OH-terminated α-cristobalite SiO2(101), 4.9 single SiOH/nm², reaction O-MoOCl3* + H2O → O-MoCl3(OH)2* (addition across a double bond; following O-H* + MoOCl4 → O-MoOCl3* + HCl; the grafted Mo is bonded to one O of the surface), 1.63 nm² surface cell by rev-vdW-DF2//r²SCAN+rVV10 (remark: not checked against measurements; a higher saddle may lie on the way) -> E_a (relative to the adsorbed state) 1.53 eV, transition-state energy relative to the separated reactants 0.69 eV, reverse barrier height E_b,rev 0.54 eV